Computed values

At the WC level, Sc2Ru3Al (Cmmm) shows a N(E) within ~0.2 eV of EF of 0.873 states/eV per atom.

At the HSE03+SOC level, a slab model of the (11-20) surface of CaNiSi2 (about 8 Å thick (on the ordered crystal's own axes), with Sr for the outermost Ca) shows a N(E) within ~0.2 eV of EF of 0.322 states/eV per atom.

According to PBEsol, the (0001) surface of Pt7Pd2 (P-31m) (6.8 Å film) has a N(E) within ~0.2 eV of EF of 2.408 states/eV per atom.

According to r2SCAN+rVV10, the (001) surface of CrPd4 (I4/m) (7.7 Å film) (remark: not the ground state) has a N(E) within ~0.2 eV of EF of 1.070 states/eV per atom, a spin polarization near the Fermi level of 63.68 % and a maximum local spin moment of 3.772 μ_B.

According to LDA, WGe2 (I4/mmm, No. 139) has a N(E) within ~0.2 eV of EF of 0.288 states/eV per atom and an average band velocity magnitude at EF of 4.548 10⁵ m/s.

At the WC level, Ti2PtCuAl2 (P-6m2, No. 187) shows a N(E) within ~0.2 eV of EF of 0.866 states/eV per atom.

At the r2SCAN level, Sc2Hf3N4 (P-3m1, No. 164) shows a N(E) within ~0.2 eV of EF of 0.303 states/eV per atom.

At the HSE06 level, the (0001) face of Pt3AuSb8 (R-3, No. 148) (11.3 Å film) shows a N(E) within ~0.2 eV of EF of 0.376 states/eV per atom.

At the PBEsol level, the (100) face of ScPd2In7 (I4/mmm, No. 139) (4.5 Å film) shows a N(E) within ~0.2 eV of EF of 0.710 states/eV per atom.

At the HISS level, Rh3Al4 (R-3m, No. 166) shows a N(E) within ~0.2 eV of EF of 0.383 states/eV per atom.

According to r2SCAN+D3(BJ), the (110) face of V2MoSi (Ama2, No. 40) (3.8 Å film) has a N(E) within ~0.2 eV of EF of 0.976 states/eV per atom.

According to r2SCAN, the (100) surface of V5Pd7 (C2/m) (8.1 Å film) (remark: doubtful: the cells may be in different spin or electronic states, so their differences needn't come from the stated change) has a N(E) within ~0.2 eV of EF of 1.202 states/eV per atom.

According to r2SCAN+D3(BJ), a free-standing 2D crystal of NbMo2Se4Te2 (Cm, No. 8) (2 layers) has a N(E) within ~0.2 eV of EF of 0.566 states/eV per atom.

At the PBEsol level, the (101) face of Sc2Ge (P4/nmm, No. 129) (10.6 Å film) shows a N(E) within ~0.2 eV of EF of 1.371 states/eV per atom.

At the r2SCAN level, the (100) face of SrFeCoSi2 (I-4m2, No. 119) (5.9 Å film) shows a N(E) within ~0.2 eV of EF of 0.347 states/eV per atom, a spin polarization near the Fermi level of 15.75 % and a maximum local spin moment of 2.461 μ_B.

At the HSE06 level, MnFeSi2 (P21, No. 4) shows a N(E) within ~0.2 eV of EF of 0.247 states/eV per atom, a spin polarization near the Fermi level of 3.31 % and a maximum local spin moment of 2.588 μ_B.

According to HSE06, a (0001) film of Mg4PdAu2 (about 15 Å thick (on the ordered crystal's own axes)) has a N(E) within ~0.2 eV of EF of 0.321 states/eV per atom.

According to BLYP, the (100) face of SrCu4Ga4 (I4/m, No. 87) (8.3 Å film) (remark: doubtful) has a N(E) within ~0.2 eV of EF of 0.259 states/eV per atom.

At the HSE06 level, the (11-20) face of TaNbC (P3m1, No. 156) (4.7 Å film) shows a N(E) within ~0.2 eV of EF of 0.519 states/eV per atom.

At the r2SCAN level, the (100) face of Pt8Ga (I4/mmm, No. 139) (8.3 Å film) shows a N(E) within ~0.2 eV of EF of 1.119 states/eV per atom.

At the HSE06 level, the (110) face of YZr4Ru5 (P4/mmm, No. 123) (4.6 Å film) shows a N(E) within ~0.2 eV of EF of 0.595 states/eV per atom.

According to PBEsol, the (101) face of VCu2 (I4/mmm, No. 139) (9.8 Å film) has a N(E) within ~0.2 eV of EF of 0.957 states/eV per atom.

At the PBEsol level, the (001) face of Zr5S2 (C2/c, No. 15) (12.7 Å film) shows a N(E) within ~0.2 eV of EF of 0.853 states/eV per atom.

At the HSE06 level, the (10-10) face of YZr2N3 (P-3m1, No. 164) (14.2 Å film) shows a N(E) within ~0.2 eV of EF of 0.271 states/eV per atom.

According to N12, the (001) face of IrBiO4 (P21/c, No. 14) (11.0 Å film) has a N(E) within ~0.2 eV of EF of 0.621 states/eV per atom.

According to LDA, the (010) face of NiPS (Pca21, No. 29) (11.0 Å film) has a N(E) within ~0.2 eV of EF of 0.545 states/eV per atom.

At the PBEsol level, BaYIn2 (P4/mmm, No. 123) shows a N(E) within ~0.2 eV of EF of 0.693 states/eV per atom, an average band velocity magnitude at EF of 4.210 10⁵ m/s, an arithmetic mean of the Voigt and Reuss shear moduli of 19.40 GPa, an isotropic Young's modulus in the Voigt–Reuss–Hill (VRH) scheme of 50.30 GPa, a stiffness matrix element C11 of 48.49 GPa and a stiffness matrix element C12 of 39.52 GPa.

At the r2SCAN level, the (010) face of V5Si (Cmmm, No. 65) (6.1 Å film) shows a N(E) within ~0.2 eV of EF of 1.554 states/eV per atom.

According to PBEsol, the (11-20) surface of Ni2AgAl3 (P3m1) (4.2 Å film) (remark: doubtful) has a N(E) within ~0.2 eV of EF of 0.864 states/eV per atom.

According to PBEsol, MgGa2 (P63/mmc, No. 194) has a N(E) within ~0.2 eV of EF of 0.273 states/eV per atom.

At the PBEsol level, the (001) face of HfTi5Ga6 (Immm, No. 71) (6.0 Å film) shows a N(E) within ~0.2 eV of EF of 1.215 states/eV per atom.

At the PBEsol level, the (110) face of CoPd3 (P4/mmm, No. 123) (3.8 Å film) shows a N(E) within ~0.2 eV of EF of 1.460 states/eV per atom and a maximum local spin moment of 2.144 μ_B.